DFT results

the gas-phase protolysis Cu(dmap)2 + N2H4 → Cu(NH2NH)(dmap) + Hdmap (Hdmap: 1-dimethylamino-2-propanol, dmap: 1-dimethylamino-2-propoxide) was studied in ωB97X-D3(BJ), where its Cu-N distance (new bond in the first product) equals 1.90 Å, its Cu-N Mayer bond order (new bond in the first product) equals 1.19, its Hirshfeld charge on the Cu in the first product equals 0.51 e, its H-O distance (new bond in the second product) equals 0.97 Å and its H-O Mayer bond order (new bond in the second product) equals 0.96. Within ωB97X-D3(BJ), the gas-phase protonolysis CuI + (CH3)2NNH2 → Cu(CH3N(CH3)NH) + HI is found to have a Cu-N distance (new bond in the first product) of 1.88 Å, a Cu-N Mayer bond order (new bond in the first product) of 1.05, a Hirshfeld charge on the Cu in the first product of 0.27 e, a H-I distance (new bond in the second product) of 1.61 Å and a H-I Mayer bond order (new bond in the second product) of 0.99.